Compound & Symmetry & Method & Mean nearest-neighbour (NN) distance of cadmium for a coordination number of 5 [angstrom] \\
\hline
Cd2Zr2P3Cl3 & C2/m & PBE+D3(BJ) & 2.680 \\